First-principles data

GGA-PBEsol run on Zn8SeTe7 [Pmm2, #25] finished: bulk modulus B = 52 GPa
BEEF-vdW run on NbZr3Si2 [Cmcm, #63] finished: mean density of states in a window of roughly ±0.4 eV centred on E_F = 0.510 states/eV per atom